Calculated properties

MgPd14Au (Amm2) was studied in r2SCAN, where its net magnetic moment μ equals 0.25 Bohr magnetons per atom.